Computed values

Crystal & Space group & Functional & Result \\
\hline
CuCdAlTe$_{3}$ & Cm & r2SCAN+rVV10 & band gap pressure coefficient 77.4 meV/GPa; calculated band gap volume deformation potential -4.04 eV; calculated hydrostatic deformation potential of the lowest direct gap (dE/d ln V) -4.04 eV; bulk modulus 52.2 GPa \\
Ti$_{3}$Ni$_{4}$As$_{4}$ & I$\bar{4}$2m & r2SCAN & band gap pressure coefficient 0.7 meV/GPa; calculated band gap volume deformation potential -0.10 eV; calculated hydrostatic deformation potential of the lowest direct gap (dE/d ln V) -0.23 eV; bulk modulus 143 GPa \\
BaAs$_{2}$O$_{6}$ & P$\bar{3}$1m & r2SCAN & band gap pressure coefficient 64.2 meV/GPa; calculated band gap volume deformation potential -7.36 eV; calculated hydrostatic deformation potential of the lowest direct gap (dE/d ln V) -8.31 eV; bulk modulus 115 GPa \\
Rb4Ge(P2S6)2 & C2/c & r2SCAN+rVV10 & band gap pressure coefficient -102 meV/GPa; calculated band gap volume deformation potential 1.44 eV; calculated hydrostatic deformation potential of the lowest direct gap (dE/d ln V) 1.59 eV; bulk modulus 14.2 GPa \\
Sr6As3P & P21/c & r2SCAN+rVV10 & band gap pressure coefficient 52.3 meV/GPa; calculated band gap volume deformation potential -1.81 eV; calculated hydrostatic deformation potential of the lowest direct gap (dE/d ln V) -1.81 eV; bulk modulus 34.6 GPa \\
Y$_{2}$O(CN$_{2}$)$_{2}$ & C2/c & r2SCAN & band gap pressure coefficient -0.5 meV/GPa; calculated band gap volume deformation potential 0.06 eV; calculated hydrostatic deformation potential of the lowest direct gap (dE/d ln V) -0.35 eV; bulk modulus 120 GPa \\
BaAgCuF$_{6}$ & P312 & r2SCAN & band gap pressure coefficient -0.9 meV/GPa; calculated band gap volume deformation potential 0.05 eV; calculated hydrostatic deformation potential of the lowest direct gap (dE/d ln V) 0.08 eV; d ln M/d ln V 0.03; bulk modulus 51.9 GPa \\
LiEuTiO$_{4}$ & Pbcm & r2SCAN & band gap pressure coefficient 14.3 meV/GPa; calculated band gap volume deformation potential -1.48 eV; calculated hydrostatic deformation potential of the lowest direct gap (dE/d ln V) -1.48 eV; d ln M/d ln V 0.09; bulk modulus 103 GPa \\